{"compound": "Ba2P7Cl", "space_group": "P21/m", "method": "r²SCAN+rVV10", "computed smallest direct gap [eV]": 2.03}
{"compound": "Li6NHBr2", "space_group": "Fm-3m, No. 225", "method": "HSE", "computed smallest direct gap [eV]": 3.84}
{"compound": "BiGeVO6", "space_group": "P312, No. 149", "method": "HSE", "computed smallest direct gap [eV]": 1.70}
{"compound": "NaBaP", "space_group": "P-62m, No. 189", "method": "r²SCAN", "computed smallest direct gap [eV]": 1.25}
{"compound": "Na4HgAs2", "space_group": "R-3m, No. 166", "method": "HSE", "computed smallest direct gap [eV]": 1.40}
{"compound": "MgSe2", "space_group": "Pnnm", "method": "HSE", "computed smallest direct gap [eV]": 2.16}
{"compound": "Bi2HgSe2Cl4", "space_group": "C2/m, No. 12", "method": "HSE", "computed smallest direct gap [eV]": 2.34}
{"compound": "CaAl2Te4", "space_group": "P4/nbm, No. 125", "method": "HSE", "computed smallest direct gap [eV]": 2.03}